Simulation summary

clean (111) facet of Cu2O, ordered monolayer of the phosphonic acid C6H7O3P (R-PO(OH)2 → RPO3H* + H*, R = phenyl, H* on a surface anion), packing density 4.84 molecules/nm², 3 per supercell
functional: rev-vdW-DF2
remark: a non-stoichiometric surface may be more stable; not every molecule is bonded to the surface; protons moved, so the layer isn't quite the equation's product; includes a rearrangement of the surface
mean number of bonds to the surface: 0.67 per molecule
mean bond length from the molecule's O to the surface's Cu: 1.89 Å

pristine Cu(111), ordered monolayer of the thiol C7H8S (R-SH → RS* + ½ H2, R = benzyl), packing density 3.64 molecules/nm², 1 per supercell
functional: rev-vdW-DF2
remark: without the metal adatoms that real thiolates bind
mean number of bonds to the surface: 3 per molecule
mean bond length from the molecule's S to the surface's Cu: 2.43 Å